Simulation summary

Calculations on ordered RbAu3Sn0.5Si0.5 in No. 160 with hybrid DFT (HSE06) (remark: doubtful: it includes the strain energy of another functional's geometry) yield a formation energy of -0.23 eV per atom.
Calculations on ordered KTa0.5Nb0.5O3 in No. 160 with DFT-PBEsol yield a formation energy of -2.67 eV per atom.
Calculations on ordered In0.6Al0.4Sb in No. 160 with optB88-vdW (remark: doubtful: it includes the strain energy of another functional's geometry) yield a formation energy of -0.15 eV per atom.
With MACE-MPA-0 (machine-learned potential), we obtain for hafnium nickel zinc germanide (HfNi4Zn2Ge) in No. 123 (remark: doubtful: it relaxed to a cell whose proportions differ from the given one's by over 8%) a formation energy of -0.33 eV per atom.
Calculations on In3GaAs2Sb2 in Pmm2 with DFT-PBEsol yield a formation energy of -0.12 eV per atom.
Calculations on calcium bismuth sulfide (CaBi2S4) in No. 166 with r2SCAN+D3(BJ) yield a formation energy of -1.05 eV per atom.
Calculations on Ag6Pd intermetallic in No. 148 with DFT (r2SCAN) yield a formation energy of -0.04 eV per atom.
With mBEEF, we obtain for Nb4Zn3 intermetallic in No. 191 a formation energy of -0.12 eV per atom.
Calculations on CrCd3 intermetallic in No. 221 with DFT (r2SCAN) (remark: not the ground state) yield a formation energy of 0.12 eV per atom.
With DFT-PBEsol, we obtain for lanthanum manganese iridium phosphide (LaMnIrP2) in No. 22 a formation energy of -1.04 eV per atom.
Calculations on francium titanium hydride (Fr2TiH6) in No. 164 with DFT (r2SCAN) yield a formation energy of -0.11 eV per atom.
With SCAN, we obtain for Cd5Al2 intermetallic in No. 15 (remark: doubtful: it includes the strain energy of another functional's geometry) a formation energy of 0.12 eV per atom.